According to LAK on r²SCAN geometries, a Ga atom (bonded to 4 O; 3.14 Å from the defect) at an O vacancy holding two H (charge 0; as two H on metals; the missing O was bonded to 1 In and 2 Ga; nearest metals Ga at 1.8 Å, In at 2.2 Å, Ga at 2.4 Å, Ga at 3.4 Å and Ga at 3.8 Å) in amorphous In-Ga-Zn oxide (In:Ga:Zn = 2:3:1) (remark: such values missed their lab check; a learned potential made the glass) has a ⁷¹Ga QCC (C_Q) of 9.1 MHz.
According to r2SCAN meta-GGA, a Ga atom (with a share of the trapped electrons; neighbours O at 1.91, 1.92 and 1.94 Å; nearest metal Ga at 2.51 Å; 1.6 Å from the defect) at an O vacancy (charge 0; the missing O was bonded to 2 Ga and 1 Zn; nearest metals Ga at 1.5 Å, Ga at 1.6 Å, Zn at 3.3 Å, Ga at 3.3 Å and Ga at 3.5 Å) in a-GaZnO (Ga:Zn = 2:1) (remark: such values missed their lab check; a learned potential made the glass) has a ⁷¹Ga QCC (C_Q) of -18.1 MHz and a quadrupolar asymmetry parameter ηQ of 0.28.
At the HSE06 on r²SCAN geometries level, a Ga atom (bonded to 5 O; to 4 O without the defect; 3.98 Å from the defect) at an O vacancy (charge 0; the missing O was bonded to 3 Ga; nearest metals Ga at 1.4 Å, Ga at 1.6 Å, Ga at 2.3 Å, In at 3.2 Å and In at 3.7 Å) in amorphous In-Ga oxide (In:Ga = 1:2) (remark: such values missed their lab check; a learned potential made the glass; includes a lasting rearrangement of the glass; the sign means little, as η is near 1) shows a ⁷¹Ga QCC (C_Q) of 19.5 MHz.
At the HSE06 on r²SCAN geometries level, a Ga atom (bonded to 4 O; 3.53 Å from the defect) at an O vacancy with one H 4.2 Å away (charge -1; as H on metal; the missing O was bonded to 1 In and 3 Zn; the metals nearest to the vacant site are Ga at 1.5 Å, In at 1.8 Å, Zn at 2.5 Å, Zn at 2.6 Å and Zn at 3.3 Å) in amorphous InGaZnO_x (In/Ga/Zn molar ratio 1/1/4) (remark: such values missed their lab check; a learned potential made the glass; metals trap two of the electrons, and in HSE06 such forms are almost never as stable as charge +1) shows a ⁷¹Ga QCC (C_Q) of -13.6 MHz.